Calculated properties

Calculations on rhombohedral Cu1 La1 Na2 Si5 Sr3 Zn4 (space group R3m) with r2SCAN+rVV10 yield a magnetic moment per atom of 0.00 μB per atom.
With DFT-r2SCAN, we obtain for triclinic Co8 Ga7 Ge5 (space group P1) (remark: the magnetic order is undecided) a magnetic moment per atom of 0.05 μB per atom.
Calculations on In2Al2TeS5 (space group P31) with DFT-HSE06 yield a magnetic moment per atom of 0.00 μB per atom.
Calculations on orthorhombic In1 Li1 Mg1 Te3 (space group C2221) with HSE06+D3 yield a magnetic moment per atom of 0.00 μB per atom.